Calculated properties

Calculations on triclinic ZnInGaSe2STe (#1) with DD-RSH-CAM+SOC yield a calculated E_gap of 2.26 eV. Calculations on triclinic Li2ReBr2Cl4 (#2) with HSE (remark: not the ground state) yield a calculated E_gap of 2.57 eV. With HISS, we obtain for TiN (P-62m) a calculated E_gap of 0.00 eV. In the lab, TiN (rock-salt (B1), Fm-3m) shows a band gap of 0 eV (a metal, no gap). With HSE, we obtain for trigonal magnesium beryllium phosphide (MgBe2P2) (#164) a calculated E_gap of 1.27 eV. Calculations on cubic cesium rubidium arsenide (CsRb2As) (#225) (lattice fixed to that of CsK2As) with PBEsol+D3 yield a calculated E_gap of 1.16 eV. Calculations on tetragonal Ru-Ni-Rh compound RuNiRh (#107) with LDA (VWN) yield a calculated E_gap of 0.00 eV. With HSE, we obtain for Sc2Au4Cu2B (I4/mmm) a calculated E_gap of 0.00 eV. Calculations on tetragonal ordered In0.5Ga0.5P (#115) (SL with (m, n) = (3, 3)) with HSE yield a calculated E_gap of 1.84 eV. Experimentally, In0.5Ga0.5P (alloy) has a band gap of 1.99 eV (13 K, direct). Calculations on orthorhombic copper indium sulfide (#31) with GGA-PBEsol yield a calculated E_gap of 0.00 eV. In the lab, CuInS2 (I-42d) shows a band gap of 1.57 eV. Calculations on orthorhombic CdBeSSe (#31) with DD-PBE0 yield a calculated E_gap of 3.22 eV. Calculations on BeZn3Se4 (P-43m) with HSE yield a calculated E_gap of 2.94 eV. Calculations on rhombohedral AlSiTe (#166) with HSE yield a calculated E_gap of 1.49 eV. With GLLB-SC, we obtain for tetragonal magnesium zirconium nitride (MgZrN2) (#141) ((001)-plane biaxial strain: -1%) a calculated E_gap of 2.12 eV. Calculations on tetragonal zirconium germanate (#141) ((001)-plane biaxial strain: +1%) with HSE yield a calculated E_gap of 6.28 eV. Calculations on trigonal rubidium silver zirconium fluoride (RbAgZrF6) (#149) with HSE yield a calculated E_gap of 5.39 eV. With HISS, we obtain for Ta3NbHf2C6 (P3m1) a calculated E_gap of 0.00 eV.